SCAN gives CaGeN [#129] a volume of 15.9 Å³/atom.
DFT-r2SCAN predicts that Ga2BiAsO8 [#65] has a formation energy of -1.47 eV/atom.